| Crystal | Space group | System | Method | Remark | Result |
|---|---|---|---|---|---|
| a-InGaZnO4 | - | In atom (neighbours O at 2.07, 2.12, 2.19, 2.23 and 2.35 Å; H at 1.91 Å; nearest metal Zn at 2.96 Å; 1.91 Å from the defect) at interstitial H (charge 0; as H on metal; nearest metals Zn at 1.7 Å, In at 1.9 Å, Ga at 2.8 Å, Zn at 2.8 Å and In at 2.9 Å) | HSE06 on r²SCAN geometries | a learned potential made the glass; the structure isn't a minimum in HSE06; this method's Ga and In couplings were 30 to 70% too small in two measured radicals; the isotropic part lacks core polarization; this form is never the stable one in HSE06 | A_iso(¹¹⁵In) -144 MHz; principal hyperfine parameter Aii of ¹¹⁵In (smallest in magnitude) -93.0 MHz; intermediate-magnitude principal value of the ¹¹⁵In hyperfine tensor -164 MHz; ¹¹⁵In HFCC (largest-magnitude principal component) -173 MHz |
| the gas-phase dissociative electron attachment e⁻ + TaCl3Br → TaCl2Br⁻ + Cl | - | - | ωB97M-V//ωB97X-D3(BJ) | not checked against measurements | reaction threshold energy from thermochemistry at 0 K 2.92 eV |
| amorphous SiBCN with 8 at.% H (Si28B24N54C8H10 model) | - | one triplet O2 molecule, at one cell's bottleneck, in a ring of 5 Si, 4 B, 1 C and 8 N atoms, centred 1.67 Å from the nearest atom of the undisturbed glass, closest contact O to H 1.85 Å | r²SCAN+rVV10 | the glass is a bond-switching model; the search can miss sites where the gas takes an electron or reacts; for the intact gas, which may also react with the glass; another electronic state may be lower | diffusion jump length λ 6.8 Å; max. net displacement of a matrix atom in the diffusion jump 0.1 Å; migration energy Em for that individual jump from its shallower side, computed with coarser settings 0.62 eV; migration energy Em for that individual jump from its deeper side, computed with coarser settings 0.68 eV |
| gas-phase ligand exchange Ru(C2H5)Cp(CO)2 + Si2H6 → RuHCp(CO)2 + CH3CH2SiH2SiH3 | - | - | transition-state theory with Eckart tunneling on PBE0-D3(BJ)//ωB97X-D3(BJ) | not checked against measurements; part of the path wasn't followed, so the barrier may be higher | log10 rate constant (cm3 molecule-1 s-1, 100 °C, high-P limit) -37.6; log10 rate constant (cm3 molecule-1 s-1, 200 °C, high-P limit) -32.8; log10 rate constant (cm3 molecule-1 s-1, 300 °C, high-P limit) -29.6; log10 rate constant (cm3 molecule-1 s-1, 400 °C, high-P limit) -27.4 |
| zincblende GeSi | - | Mn(Si) | r²SCAN with HSE06 band edges | a further charge may be stable; this method missed its lab check | q_max (stable charge states) 0.00 e |
| α-quartz SiO2 | P3221 | Ge on Si's site, charge -1, spin 1/2, about C1 symmetry, nucleus: O with 2 Si at 1.61 Å, 3.43 Å from the atom with the most spin | HSE06 | a lower, rearranged state exists | a_iso(¹⁷O) -9.90 MHz; anisotropic ¹⁷O hyperfine coupling constant b (A∥ = a + 2b) -0.96 MHz; oxygen-17 quadrupole coupling constant (QCC) -5.49 MHz; asymmetry parameter η 0.18; N↑ − N↓ in the atom's Voronoi cell 0.020 electrons; net s-electron spin within the atom's projector augmented-wave sphere 0.001 electrons |
| Si(110), with one H on each top Si atom, then modified (added H: 4.8 per nm²) | - | recoil ejection of SiH3 from the surface, kick along the outward normal to the group SiH3 as a whole, which has 1 Si-Si bond to the surface and whose Si lies 0.97 Å below the highest atom, 1.25 nm² cell at 0 K, one trajectory after a recoil of 4.104 eV | r²SCAN molecular dynamics | - | maximum atomic displacement in the slab as the SiH3 clears the surface 0.43 Å |
| bulk InAs (F-43m) in which Si substitutes for 6.25% of the In (N_Si = 1.1×10²¹ cm⁻³) | - | periodic array of neutral dopants, at the undoped r2SCAN+rVV10 lattice, no spin-orbit coupling | r2SCAN | the same calculation in HSE06 missed its lab check; the sampled k-points may miss some valleys | Fermi energy measured from the top of the valence band 1.451 eV; increase in the optical gap ΔEg,opt 1.442 eV; m*e,opt 0.266 mₑ; unscreened plasma frequency 2.40 eV |
| bare C54-TiSi2(001) | - | surface Ti atom (bonded to H and 8 Si, and to Si of the adsorbate; level with the adsorbate-free surface's top heavy atom) beside intact adsorbed trisilylamine, coverage 0.64 per nm² | PBEsol ΔSCF on r²SCAN+rVV10 geometries | its lab check passed, but had no case like this; the thin slab distorts; the surface is metastable, as it has a lower form; at best metastable, as a reacted form is lower; a bond of the surface opens | ΔBE(Ti 2p3/2) vs. the substrate peak 0.43 eV |
| amorphous Si3N4, surface groups: 4.3 NH2/nm² + 4.3 NH/nm² | - | reaction N-H* + BCl3 → N-BCl2* + HCl, 1.16 nm² cell | optB88-vdW//r²SCAN+rVV10 | not checked against measurements; its edge-sharing tetrahedra may be unusually reactive; one patch of a glass that a learned potential made; the slab has a lower form | E(separated products) − E(separated reactants) -0.63 eV |
| transformation of surface-bound Ti(NH3)F into surface-bound Ti(NH2)(HF) on the nitrogen/titanium-terminated (100) face of TiN | - | - | harmonic transition-state theory on optB88-vdW//rev-vdW-DF2 | the same calculation in rev-vdW-DF2 missed its lab check on barriers; only an estimate, as no saddle converged; a reactant or product has no intact minimum | 200 °C forward rate constant, log10(k/s⁻¹) -4.6; 300 °C forward rate constant, log10(k/s⁻¹) -1.4; 400 °C forward rate constant, log10(k/s⁻¹) 0.9 |
| Al2SiO5 (amorphous) | - | reaction Si-O + H2O → Si-OH + H-O of one molecule with one Si-O bond, at one 1.61 Å bond picked for a low transition state, with the attacked Si bonded to 4 O, and the leaving O to 1 Si and 1 Al at an angle of 122° to the bond | rev-vdW-DF2 on r²SCAN+rVV10 geometries | the same calculation in r2SCAN+rVV10 missed its lab check on reaction energies; a learned potential made the glass; other bonds change too; the search is unsure in glasses with a metal; the attacked bond doesn't fully break | energy of the product minus that of the free molecule plus the empty glass -0.35 eV |